Crystal	Space group	Case	Theory	Remark	Theoretical band gap [eV]	experimental value
ZrHf$_2$C$_2$N	P3m1	(11$\bar{2}$0) slab, 6.5 Å thin film	r²SCAN+SOC	-	0.00	-
Sr2GeO4	Fddd	(010) surface, 10.4 Å film	OFR2	-	2.77	-
Ag$_3$RbTe$_2$	C2/m	-	HISS	-	2.71	-
TbNi2Ge2	#139	-	GGA-PBEsol	-	0.00	-
BiSb3V4O16	P2	-	HSE	-	3.17	-
Bi$_2$CuU	P4/nmm	(100) slab, 9.0 Å thin film	HISS	not the ground state	0.00	-
Ti$_2$WO$_6$	-	(10-10) film, thickness ≈ 13 Å, indices referred to the ordered cell	r²SCAN	-	0.00	-
Mo$_3$Ti$_4$	R$\bar{3}$m	-	HSEsol	-	0.00	-
Al$_4$Cu$_2$Ni$_3$Pt	P3m1	(11$\bar{2}$0) slab, 8.0 Å thin film	r²SCAN	-	0.00	-
MnKSbI$_6$	P312	-	DFT-LDA	-	1.97	-
CuPd$_2$Mg	-	(110) film, approximately 11 Å thick, with Al on the outermost Cu sites	HSE	-	0.00	-
HgCdBeS$_3$	P3m1	(11$\bar{2}$0) slab, 7.8 Å thin film	revTPSS	-	1.78	-
MoW$_2$Nb	F$\bar{4}$3m	(110) slab, 11.2 Å thin film	HSE	-	0.00	-
SnCaTeO$_6$	P312	-	HSE	-	4.55	-
Bi$_3$SbO$_6$	Pc	-	HSE	-	2.82	-
bct elemental tin	I4/mmm	(101) slab, 10.3 Å thin film	HSE	-	0.00	bulk Sn (α): band gap = 0.0 eV (300 K, direct)
MgSrBaAs$_2$	Cmc2$_1$	(110) slab, 13.1 Å thin film	HSE	-	1.35	-
AuFeLa$_3$	C2/m	(010) slab, 3.8 Å thin film	HSE	-	0.00	-
BiIn$_2$Ni$_2$	P3m1	(11$\bar{2}$0) slab, 8.8 Å thin film	HSE	-	0.00	-
Ru$_3$Ta	Pm$\bar{3}$m	-	GAM	-	0.00	-
AgErSi	P$\bar{6}$2m	-	HSE	-	0.00	-
Al$_3$Ti$_6$C$_2$N	P6$_3$22	-	r²SCAN	-	0.00	-
MoWVGe$_6$	Fmm2	(100) slab, 4.6 Å thin film	GGA-PBEsol	-	0.00	-
FeCoPI	Pmm2	sheet, 1 layer	GGA-PBEsol	-	0.00	-